Calculations on the Va_In–N_O pair in bixbyite In2O3 (space group Ia-3, cubic) (charge 0, spin 1, on the In site with 6 O at a mean 2.19 Å, about C1 symmetry, nucleus: In with 5 O at 2.13 to 2.17 Å and 1 N at 2.50 Å, 2.5 Å from the atom with the most spin) with DD-PBE0 on HSE06 geometries (remark: the isotropic part lacks core polarization) yield an isotropic ¹¹⁵In hyperfine coupling a of 73.2 MHz and an axial ¹¹⁵In hyperfine coupling b (A∥ = a + 2b) of 9.77 MHz.